Q: What does r2SCAN+rVV10+SOC give for tetragonal Y3PSb2 (100) [I4/mmm] (10.5 Å slab) (remark: doubtful)?
A: The density of states within about 0.2 eV of the Fermi level is 0.281 states/eV per atom.

Q: What does vdW-DF3-opt2 give for V3W3Mo2 [Immm]?
A: The density of states within about 0.2 eV of the Fermi level is 0.555 states/eV per atom.

Q: What does OFR2 give for hexagonal Ag3Te [P63/mmc]?
A: The density of states within about 0.2 eV of the Fermi level is 0.175 states/eV per atom.

Q: What does LDA give for orthorhombic VB [Pnma]?
A: The density of states within about 0.2 eV of the Fermi level is 0.284 states/eV per atom.

Task: estimate the r2SCAN+SOC result for tetragonal Al2InZn2 (100) [I4/mmm] (7.9 Å slab) (remark: doubtful).
Answer: density of states within about 0.2 eV of the Fermi level 0.306 states/eV per atom

Q: What does MGGAC give for tetragonal Al8Au [I4/mmm]?
A: The density of states within about 0.2 eV of the Fermi level is 0.307 states/eV per atom.

Task: estimate the r²SCAN result for tetragonal Zn2La3 (001) [I4/mmm] (9.5 Å slab).
Answer: density of states within about 0.2 eV of the Fermi level 0.930 states/eV per atom

Task: estimate the GGA-PBEsol result for a (101) film of AuCu8 (about 10 Å thick ({311} on the underlying cubic axes), with Mn for the outermost Cu).
Answer: density of states within about 0.2 eV of the Fermi level 0.460 states/eV per atom, spin polarisation near the Fermi level -31.06 % and largest spin moment on one atom 3.755 μB

Task: estimate the LDA result for the (110) surface of CrNiN2 [I-42d] (7.6 Å film).
Answer: density of states within about 0.2 eV of the Fermi level 0.573 states/eV per atom, spin polarisation near the Fermi level 7.64 % and largest spin moment on one atom 0.358 μB

Q: What does PBEsol+SOC give for monoclinic Ni5Pt6Mn (001) [P2/m] (6.5 Å slab)?
A: The density of states within about 0.2 eV of the Fermi level is 1.729 states/eV per atom, the largest spin moment on one atom is 3.310 μB and the largest orbital moment on one atom, in size is 0.074 μB.

Q: What does LDA give for orthorhombic CuY2Te [Cmcm]?
A: The density of states within about 0.2 eV of the Fermi level is 0.664 states/eV per atom.

Task: estimate the HSE12s result for hexagonal Al2Pt3Sc (10-10) [P63/mmc] (7.4 Å slab).
Answer: density of states within about 0.2 eV of the Fermi level 0.586 states/eV per atom

Task: estimate the r²SCAN result for a (001) surface slab of Zn6Ag3Au2 (thickness t ≈ 10 Å (ordered-cell indices), Hg substitution at the outermost Au sites) (remark: doubtful).
Answer: density of states within about 0.2 eV of the Fermi level 0.326 states/eV per atom

Q: What does optPBE-vdW give for the (101) surface of Ba2Zn [I4/mcm] (11.0 Å film)?
A: The density of states within about 0.2 eV of the Fermi level is 1.547 states/eV per atom.

Q: What does GGA-PBEsol give for orthorhombic NiNbTa (100) [Fddd] (6.3 Å slab)?
A: The density of states within about 0.2 eV of the Fermi level is 1.206 states/eV per atom.

Task: estimate the vdW-DF3-opt1 result for cubic ZnAu (001) [P213] (7.5 Å slab) (remark: doubtful).
Answer: density of states within about 0.2 eV of the Fermi level 0.276 states/eV per atom

Task: estimate the HSE result for tetragonal OsThSi3 [I4mm].
Answer: density of states within about 0.2 eV of the Fermi level 0.260 states/eV per atom

Task: estimate the r²SCAN result for a (010) film of HfZr3Nb (about 14 Å thick (on the ordered crystal's own axes), with Sc for the outermost Zr).
Answer: density of states within about 0.2 eV of the Fermi level 1.365 states/eV per atom

Task: estimate the r²SCAN result for orthorhombic HfSbTe (100) [Immm] (5.8 Å slab) (remark: doubtful).
Answer: density of states within about 0.2 eV of the Fermi level 0.367 states/eV per atom

Q: What does r2SCAN+SOC give for trigonal Y3GeTe2 (11-20) [P-3m1] (8.5 Å slab)?
A: The density of states within about 0.2 eV of the Fermi level is 0.488 states/eV per atom.

Q: What does r2SCAN+SOC give for rhombohedral RhLa2 (11-20) [R-3m] (6.4 Å slab)?
A: The density of states within about 0.2 eV of the Fermi level is 1.090 states/eV per atom.

Q: What does HSE give for orthorhombic Pt3Sb2 (110) [Ibam] (22.3 Å slab)?
A: The density of states within about 0.2 eV of the Fermi level is 0.268 states/eV per atom.

Q: What does LDA give for Y3Co2Ni [P4/mmm]?
A: The density of states within about 0.2 eV of the Fermi level is 0.561 states/eV per atom, the spin polarisation near the Fermi level is 4.42 % and the largest spin moment on one atom is 0.822 μB.

Q: What does r²SCAN give for a (100) surface slab of Zn4Pt2Ba (thickness t ≈ 8 Å (ordered-cell indices), Cd substitution at the outermost Zn sites)?
A: The density of states within about 0.2 eV of the Fermi level is 0.330 states/eV per atom.

Task: estimate the LDA result for the (100) surface of RhPd2Cu5 [I4/mmm] (7.6 Å film) (remark: doubtful).
Answer: density of states within about 0.2 eV of the Fermi level 0.917 states/eV per atom

Q: What does GGA-PBEsol give for a (100) surface slab of CuNiLaSi2 (thickness t ≈ 8 Å (ordered-cell indices), Zn substitution at the outermost Cu sites)?
A: The density of states within about 0.2 eV of the Fermi level is 0.524 states/eV per atom.

Q: What does GGA-PBEsol give for tetragonal Cu2RuTa (100) [I4/mmm] (3.6 Å slab)?
A: The density of states within about 0.2 eV of the Fermi level is 0.715 states/eV per atom.

Task: estimate the WC result for a (001) surface slab of PtCo2 (thickness ≈ 11 Å, Rh substituted for the outermost Co) (remark: doubtful).
Answer: density of states within about 0.2 eV of the Fermi level 1.391 states/eV per atom and spin polarisation near the Fermi level -45.53 %

Task: estimate the GGA-PBEsol result for tetragonal BiZnBaSb (100) [I4/mmm] (11.3 Å slab).
Answer: density of states within about 0.2 eV of the Fermi level 0.439 states/eV per atom

Q: What does r²SCAN give for triclinic Ga2Au8Sc (010) [P-1] (9.8 Å slab)?
A: The density of states within about 0.2 eV of the Fermi level is 0.316 states/eV per atom.

Task: estimate the r²SCAN result for tetragonal Bi2RhCa (100) [P4/nmm] (6.8 Å slab).
Answer: density of states within about 0.2 eV of the Fermi level 0.415 states/eV per atom

Task: estimate the MVS result for tetragonal Hf3Se (110) [I-4] (15.3 Å slab).
Answer: density of states within about 0.2 eV of the Fermi level 0.707 states/eV per atom